Simulation summary

* clean monoclinic ZrO2(-111) surface, Si atom (in C3H9Si; bonded to 3 C, and to O of the surface) of the adsorbed product of the step SiMe3(NMe2) → SiMe3* + NMe2*, surface coverage 0.75 nm⁻²: PBEsol ΔSCF on r²SCAN+rVV10 geometries (remark: not checked against measurements; the product may have lower forms) Si 2p3/2 core-electron binding energy shift (ΔCEBE) from Si attached to N and 3 C in an isolated Me3SiNMe2 molecule -0.01 eV
* F-covered monoclinic HfO2(-111), 18.3 F atoms/nm², ligand transfer F* + Al(CH3)3 → CH3* + AlF(CH3)2, which hands CH3 to a top Hf atom (originally bonded to 5 F and 3 O), surface area of 1.31 nm² per cell: r²SCAN+rVV10 (remark: this method missed its lab check on barriers; a higher saddle may lie on the way; the starting site has a lower form; the surface is metastable, as it has a lower form) activation barrier relative to the adsorbed state 0.36 eV, transition-state energy vs. reactants at infinite separation -0.44 eV, transition-state energy relative to the adsorbed products 0.83 eV, overall barrier including desorption (largest rise from any state to a later one) 1.50 eV
* hydroxylated α-Al2O3(0001) surface with 15.3 bridging OH groups per nm², band of the C-C stretch of CH bonded to two C and Hf (mixed with the bend of CH bonded to two C and Hf; the 2nd highest in wavenumber of 4 such; 2 modes per cell) at the reacting site after the step O-H* + Hf(MeCp)2Me(OMe) → O-Hf(MeCp)2(OMe)* + CH4, in-plane cell area of 1.4 nm²: r²SCAN+rVV10 (remark: not checked against measurements; the product may have lower forms) surface-normal component of the infrared intensity per cell 0.9 km/mol
* gas-phase dissociative ionization e⁻ + InMe2(NC4H8) → InMe2⁺ + NC4H8 + 2 e⁻, ligand: pyrrolidino: ωB97M-V//ωB97X-D3(BJ) (remark: not checked against measurements) 0 K thermochemical threshold energy 8.46 eV
* Al(CH3)3F* + TiF3* -> Al(CH3)2F* + Ti(CH3)F3* on γ-TiAl(110) with Al termination: harmonic transition-state theory on optB88-vdW//rev-vdW-DF2 (remark: the same calculation in rev-vdW-DF2 missed its lab check on barriers; a lower minimum lies just before the saddle) lg(kf/s⁻¹) at 200 °C, site-normalised, unit coverages 6.6, lg(kf/s⁻¹) at 300 °C, site-normalised, unit coverages 7.7, lg(kf/s⁻¹) at 400 °C, site-normalised, unit coverages 8.5
* atomic O adsorbed on Si-terminated hexagonal MoSi2(10-11): optB88-vdW//rev-vdW-DF2 (remark: the same calculation in rev-vdW-DF2 missed its lab check) energy of formation from H2O(g) and H2(g) -1.11 eV
* a free-standing (112) film of 3 cation layers cut from anatase (I41/amd) TiO2, bare: r²SCAN+rVV10 (remark: not checked against measurements) surface formation energy (mean of both faces) 1.14 J/m2, absolute electrostatic potential energy difference between the vacuum regions on either side of the slab 0.00 eV
* InGaZnO4 (P2/m, monoclinic), tin–zinc complex (SnIn–ZnGa), ordered cation arrangement, most stable geometry at each charge q: r²SCAN (remark: not checked against measurements) lowest eigenvalue of the elastic dipole tensor in charge state 0 (positive for lattice expansion) -0.4 eV, median of the three elastic dipole tensor eigenvalues for the defect with charge 0 (positive when the crystal tends to expand) 0.9 eV, maximum eigenvalue of the elastic dipole tensor Pij for q = 0 (positive = expansive) 2.5 eV